First-principles data

Compound & Case & Method & Remark & Result \\
\hline
a-SiO$_{2}$ at a surface coverage of 4.1 OH/nm² & reaction O-H* + O-Y(MeCp)2* → (O)2Y(MeCp)* + MeCpH (later ligand exchange; following O-H* + Y(MeCp)3 → O-Y(MeCp)2* + MeCpH; the grafted Y is bonded to one O and one OH of the surface), cell area 1.45 nm² & r²SCAN+rVV10 & one patch of a glass that a learned potential made & zero-point correction to the activation barrier (from the start of the path) -0.10 eV; ZPE change from reactants to separated products -0.04 eV \\
clean Si(111)-2x2, adatom model & reaction GeH3CH3(g) → GeH2CH3* + H* (dissociative adsorption; GeH2CH3 goes to the Si rest atom and H to the Si adatom) at an adatom and the nearest rest atom (bare Si and bare Si), 1.54 nm² supercell & r²SCAN+rVV10 & - & zero-point energy correction to the activation energy from the adsorbed state -0.07 eV; ΔZPE of the transition state relative to the separated reactants -0.06 eV; ΔE$_{ZPE}$ of adsorption, prior to reaction 0.01 eV; ZPE contribution to the overall reaction energy, from the separated reactants to the product 0.05 eV \\
amorphous Si3N4 with 4.3 NH2 and 4.3 NH per nm² & etch step (*N)2(*NH)SiF + H2O(g) → (*N)2SiF(OH)···*NH2 (H2O adding across the Si-N back bond (to *NH)), at the Si that starts bonded to F at 1.61, N at 1.70, N at 1.78 and N at 1.82 Å, 1.16 nm² cell & r²SCAN+rVV10 & one patch of a glass that a learned potential made; one site of one small amorphous model; the surface is metastable, as it has a lower form & ZPE correction to the activation energy from the adsorbed state -0.10 eV; ZPE(TS) − ZPE(separated reactants) 0.02 eV; ΔZPE_ads (before reaction) 0.11 eV \\
Ge(111) with a single hydrogen atom chemisorbed on each first-layer germanium atom & etch step (*Ge)SiHF2 → *GeH + SiF2(g) (SiF2 leaving), cell area 1.25 nm² & r²SCAN+rVV10 & - & ΔE$_{ZPE}$‡ -0.09 eV; zero point correction to the reaction energy (separated products) -0.09 eV \\